Simulation summary

P on Si's site near the interface of nitrided SiO2 on the polar faces of 4H-SiC (Si-face 4H-SiC(0001)/nitrided SiO₂ interface 1, 5.8 Å on the 4H-SiC side) was studied in r2SCAN (remark: one site in one model; shallow levels aren't counted), where its stable charge state across the 4H-SiC band gap equals 1 e.